Calculated properties

At the MACE-MPA-0 (machine-learned potential) level, the (1 0 0) facet of RuTa5 (C2/m, monoclinic) (9.7 Å film) shows a surface energy per unit area of 2.9 J m-2.
At the MS-PBEl level, Pt2YBa (P4/mmm, tetragonal) (remark: doubtful: it includes the strain energy of another functional's geometry) shows an enthalpy of formation of -0.9 eV per atom.
At the MS0 level, the (1 0 1) facet of MoSi2-type AlAu2 (I4/mmm, tetragonal) (9.3 Å film) shows a DOS within ~0.2 eV of EF of 0.323 states/eV per atom.
According to DFT (PBEsol), V2TaSi6 (C222, orthorhombic) (remark: without LO-TO splitting) has a maximum zone-center phonon frequency (no LO-TO splitting) of 440 cm-1.
At the HSE12 level, the (0 0 1) facet of PtV2 (I4/mmm, tetragonal) (11.8 Å film) (remark: doubtful: it includes the strain energy of another functional's geometry) shows a surface energy per unit area of 3.6 J m-2.
At the DFT-LDA level, a vanadium-on-hafnium substitution in HfBaS3 (Cmmm, orthorhombic) (1 in 6) (remark: doubtful: it includes the strain energy of another functional's geometry) shows a ΔE_sub of 2.8 eV.
According to hybrid DFT (HSE06), the (11-20) facet of Hf4GeC2Bi (P-6m2, hexagonal) (6.7 Å film) (remark: doubtful: it includes the strain energy of another functional's geometry) has a surface energy per unit area of 1.9 J m-2.
At the G0W0+BSE level, a sheet of HgTeSe2 (C2/m) (1 layer) shows an Eb^exc of the direct-exciton ground state of 0.779 eV and an EX (lowest bright state) of 2.464 eV.